First-principles data

Compound; Space group; System; Functional; Result
tin zinc selenide SnZn4Se5; I4/mmm; -; PET-OMat-S (machine-learned potential); lowest q = 0 optical phonon frequency ν_opt (minus sign if imaginary) -83.83 1/cm
TaF5; P4/n; on the lattice of VF5; rev-vdW-DF2; average electron effective mass 3.94 m₀
Hf2CoAl3 intermetallic; P6_3/mmc; -; HSE06; calculated E_gap 0.00 eV
Au2RbPSe4; I222; -; r²SCAN+SOC; average electron effective mass 0.71 m₀